Simulation summary

According to PBE, phenacite-type germanium nitride has an E − E(P31c) of 2.71 meV atom⁻¹.

According to PET-OMat-S (machine-learned potential), β-silicon nitride in P6_3/m (P63 before optimization) has an E − E(P31c) of 3.49 meV atom⁻¹.